First-principles data

[detailed balance with unit sticking on rev-vdW-DF2] SiCl4 adsorbed on the Rh (111) facet (remark: this method missed its lab check on binding energies): log10 k_des (s⁻¹) at 200 °C = 10.3, log10 k_des (s⁻¹) at 300 °C = 11.2, log10 k_des (s⁻¹) at 400 °C = 11.7
[ωB97M-V//ωB97X-D3(BJ)] gaseous MoO2(OH), name: hydroxodioxomolybdenum: weight of Mo-centered 4d orbitals in the vertical-ionization hole orbital = 56 %, weight of O-centered 2p orbitals in the vertical-ionization hole orbital = 20 %, weight of Mo-centered 5s orbitals in the vertical-ionization hole orbital = 18 %, proportion of the orbital vacated on vertical ionisation lying outside the occupied shells of the free atoms = 6 %, RMS radius of the orbital vacated by vertical ionization = 1.4 angstrom
[DFT-r2SCAN] fcc iridium (111) junction containing 6.9 boron atoms per square nanometre at the interface, bottom to top, close-packed rows parallel, leads twinned (remark: this method missed its lab check; an idealized interface): W_sep,min = 4.71 J m⁻²
[PBEsol on r2SCAN+rVV10 geometries] La substituting for Hf at the 180° domain wall on (010) in ferroelectric orthorhombic (Pca2_1) Hf0.5Zr0.5O2, with the tetragonal pattern kept and the polar layers in register, cations ordered in planes that alternate along c, at +1% biaxial strain across the polar axis, charge -1, defect at (0, 0, 0) of the non-polar parent's cell, one defect per 53 Å² of wall (remark: not checked against measurements; uncorrected for its images' field, which can attract the wall): binding energy of the defect to the domain wall, positive for attraction = 0.155 eV, magnitude of ΔE between the domains on either side of the wall = 0.001 eV
[r2SCAN+rVV10] bare Cu(111) following oxygen adsorption, 18.2 × 10¹⁴ cm⁻² O added, cell area 0.66 nm² (remark: a rebuilt layer, which a real surface needn't reach; from a provisional projection; r2SCAN+rVV10's magnetism here may be an artefact): initial-state average ICOHP of the back bonds to Cu left unbroken, for surface Cu that gains 1 added O neighbours = -0.83 eV, mean ICOHP of the intact Cu–Cu back bonds after modification, for surface Cu bonded to 1 added O = -0.78 eV
[HSE06 on r2SCAN geometries] amorphous InGaZnO_x (In/Ga/Zn molar ratio 10/1/1), O atom (bonded to 4 In; 3.27 Å from the defect) at an O vacancy (charge 0; the missing O was bonded to 4 In; nearest metals In at 1.9 Å, In at 2.1 Å, In at 2.3 Å, In at 2.3 Å and In at 3.4 Å) (remark: such values missed their lab check; a learned potential made the glass): C_Q(¹⁷O) = 1.87 MHz
[r2SCAN+rVV10] wurtzite GaN(0001) sandwiched between short-circuited Zr-terminated ZrB2(0001) electrodes, abrupt single-domain model, 8 cation planes across the film, AlB2-type ZrB2 lattice-matched to the film by strain, polarization pointing toward higher plane numbers (remark: not checked against measurements): mean QTAIM charge of the cations in cation plane 7 = 1.26 e, mean QTAIM charge of the cations in cation plane 8 = 0.88 e
[r2SCAN+rVV10] a free-standing (100) film of 6 cation layers cut from θ (C2/m) Al2O3, indexed on a 11.8 × 2.9 × 5.6 Å cell, 2×1 cell, with 2 HF taken up on each face per 33 Å² cell (remark: not checked against measurements): mean QTAIM charge of the cations in cation plane 1 from the surface (top and bottom averaged) = 2.51 e, mean QTAIM charge of the cations in cation plane 2 from the surface (top and bottom averaged) = 2.50 e, mean QTAIM charge of the cations in cation plane 3 from the surface (top and bottom averaged) = 2.51 e
[scalar-relativistic r2SCAN] isolated neutral F–Rb atom pair, different orbitals for different spins, lowest state found: N↑ − N↓ at 1 Å separation = 0.00, N↑ − N↓ at 1.1 Å separation = 0.00, N↑ − N↓ at 1.2 Å separation = 0.00, N↑ − N↓ at 1.3 Å separation = 0.00, N↑ − N↓ at 1.4 Å separation = 0.00, N↑ − N↓ at 1.5 Å separation = 0.00
[ωB97M-V//ωB97X-D3(BJ)] gas-phase dissociation RhCp(CO)(NMe3)⁺ → RhCp(NMe3)⁺ + CO (remark: not checked against measurements): dissociation energy at 0 K = 1.50 eV
[r2SCAN + T-matrix and Boltzmann transport] 4H-SiC (P63mc), W on C's site, 4H polytype, hexagonal (h) C site, neutral, W relaxed off the site, like an interstitial beside a vacancy, 1e20 defects/cm³, 300 K, relaxation-time approximation (remark: this method missed its lab check): phonon frequency at 50% cumulative lattice thermal conductivity = 2.1 THz, phonon mean-free-path threshold below which 50% of heat conduction occurs = 900 nm
[PBEsol (partly with r2SCAN force constants) + T-matrix and Boltzmann transport] rhombohedral indium gallium zinc oxide (#160), substitutional Ti impurity at the Ga site, ordered structure, charge state +1, phonon-carrier scattering neglected, defect concentration 1×10²⁰ cm⁻³, directionally averaged (remark: the same calculation in r2SCAN missed its lab check on dopants that give free carriers; the defect's scattering is probably a little low; the real, disordered material conducts heat much less well): lattice thermal conductivity κ_L at 300 K for a boundary mean free path of 20 nm = 5.28 W/mK, lattice thermal conductivity κ_L at 300 K for a boundary mean free path of 100 nm = 9.45 W/mK, lattice thermal conductivity κ_L at 300 K for a boundary mean free path of 1000 nm = 16.1 W/mK
[r2SCAN+rVV10] stack of α-In2Se3-type Ga2Se3 (fourfold side up), α-In2Se3-type Ga2Se3 (fourfold side down) and α-In2Se3-type Ga2Se3 (fourfold side up) (bottom to top) in AcBbA BcCaB CbAaC stacking, stacking notation starts at the bottom, capitals mark anions (remark: not checked against measurements): CBM weight on layer 2 from the bottom = 44 %, CBM weight on layer 3 from the bottom = 20 %
[PBE0-D3(BJ)//ωB97X-D3(BJ)] unimolecular decomposition of RhI4(g) to RhI3(g) and I(g) (remark: not checked against measurements; a ground state's spin is unsure): BDE at 0 K = 1.55 eV
[ωB97M-V//ωB97X-D3(BJ)] the gas-phase dissociation MgCl(OMe)⁻ → Mg(OMe) + Cl⁻ (remark: not checked against measurements): dissociation energy at 0 K = 1.87 eV
[transition-state theory on HSE06-D3(BJ)//r2SCAN+rVV10] H-terminated Ge(100)-(2×1) with one H per dimer atom, reaction Ge-H* + MoO2Cl2 → Ge-Cl* + MoHO2Cl (ligand's swap with surface hydrogen), surface supercell of 1.28 nm² (remark: not checked against measurements; the products lie above the transition state): log k (base 10, s⁻¹) referenced to the adsorbed state, T = 300 °C = 5.1, log k (base 10, s⁻¹) referenced to the adsorbed state, T = 400 °C = 6.2
[rev-vdW-DF2] elementary step Al(CH3)3F* + TiF3* → Al(CH3)2F* + Ti(CH3)F3* on the Al-terminated (110) surface of γ-TiAl (remark: this method missed its lab check; a lower minimum lies just before the saddle): activation barrier with respect to the separately adsorbed reactants = 0.58 eV
[scalar-relativistic r2SCAN] an isolated pair of neutral Si and Ar atoms, lowest electronic state found: relative energy E_rel of the second-lowest vs. the lowest electronic configuration found at 0.15 Å = 0.04 eV, relative energy E_rel of the second-lowest vs. the lowest electronic configuration found at 0.4 Å = 0.72 eV, relative energy E_rel of the second-lowest vs. the lowest electronic configuration found at 0.45 Å = 0.68 eV, relative energy E_rel of the second-lowest vs. the lowest electronic configuration found at 0.5 Å = 0.99 eV, relative energy E_rel of the second-lowest vs. the lowest electronic configuration found at 0.6 Å = 0.85 eV, relative energy E_rel of the second-lowest vs. the lowest electronic configuration found at 0.7 Å = 0.73 eV
[scalar-relativistic PBE0] isolated neutral Li–Ba atom pair, state: lowest found, energy reference: free atoms (remark: not checked against measurements): interaction potential at an internuclear distance of 1.4 Å = 12.12 eV, interaction potential at an internuclear distance of 1.5 Å = 8.634 eV, interaction potential at an internuclear distance of 1.6 Å = 6.200 eV, interaction potential at an internuclear distance of 1.8 Å = 3.348 eV, interaction potential at an internuclear distance of 2 Å = 1.972 eV, interaction potential at an internuclear distance of 2.2 Å = 1.272 eV
[DFT-PBEsol] monoclinic (P21/c) HfO2 with Ni on 9.38% of the cation sites and compensating vacancies on 4.69% of the O sites, stress-free, one quasi-random Hf29Ni3O61 cell (remark: not checked against measurements): energy relative to the polar orthorhombic Pca2_1 phase = -43.7 meV per formula unit
[DFT-PBEsol] wurtzite GaN with 16.7% Lu on the cation sublattice, (0001) film, biaxial strain ε = -1%, one quasi-random cation arrangement in a Ga40Lu8N48 cell (remark: not checked against measurements): static dielectric tensor component ε_11 = ε_22 at constant strain (3 ∥ c) = 10.41, κ_33 (static, fixed strain) = 12.00
[DD-PBE0 on HSE06 geometries] alpha-quartz SiO2 (P3221), interstitial Pt, charge -1, spin 1/2, about C1 symmetry, nucleus: Pt with 1 Si at 2.20 Å and 2 O at 2.34 to 2.35 Å, part of the defect and with the most spin (remark: transition-metal guests' couplings missed their lab check; this charge is never the stable one; much of the isotropic part may be the PAW potential's error; the orbital term is left out, and may be large): isotropic ¹⁹⁵Pt hyperfine coupling constant A_iso = 14447 MHz
[r2SCAN+rVV10] monoclinic (P21/c) HfO2 where Gd and Sc occupy 3.12% and 3.12% of the cation sites and compensating vacancies occupy 1.56% of the O sites, fully relaxed Hf30GdScO63 supercell, one special quasi-random structure: mean q_B(Gd) = 2.20 e, mean q_B(Hf) = 2.72 e, mean q_B(Sc) = 2.09 e, mean q_B(O) = -1.36 e
[PBEsol on r2SCAN+rVV10 geometries] a free-standing (101) film of 5 cation layers cut from tetragonal (P42/nmc) HfO2, indexed on a 3.6 × 3.6 × 5.2 Å cell, with 1 NH3 taken up on each face per 45 Å² cell (remark: not checked against measurements; it may have no barrier to the lower form; sensitive to the arrangement of H; only metastable): absolute vacuum-level difference between the two surfaces = 0.00 eV